Calculated properties

Crystal, System, Method, Remark, Result
"Ni-site P at the commensurate NiAl(110)/3C-SiC(111) heterointerface, Si-terminated on the SiC side", "one solute atom per 1.16 nm², matched at 10:14 surface cells, rotated by 10.9°, SiC strained by 1.4% and -0.6%", PBEsol, "not checked against measurements; an idealized interface, with no sites tried inside the SiC", impurity segregation energy at the most favourable site with respect to a substitutional lattice site in bulk NiAl (negative = exothermic) -1.23 eV
protonolysis reaction Ga(C₂H₅)₃(g) + HCl(g) → Ga(C₂H₅)₂Cl(g) + C₂H₆(g), -, ωB97X-D3(BJ), -, r(Ga–Cl) for the bond formed in the first product 2.17 Å; first-product Mayer bond order for the newly created Ga–Cl bond 1.03; charge on Ga in the first product from Hirshfeld population analysis 0.51 e; r(H–C) for the bond formed in the second product 1.10 Å; H–C Mayer bond order in the second product (new bond) 0.98
gas-phase reaction SiH₂(PH₃)⁻ → SiH₂⁻ + PH₃, -, ωB97M-V//ωB97X-D3(BJ), not checked against measurements, ΔE_diss(0 K) 0.00 eV
baddeleyite (ZrO₂), "vacancy-vacancy pair (VZr–VO), in its lowest form at each charge", DD-r²SCAN, not checked against measurements, "relaxation volume at charge -3, Fermi level at the top of the valence band 9.3 Å^3; ΔV_rel (q = -3, EF = EC) 8.4 Å^3"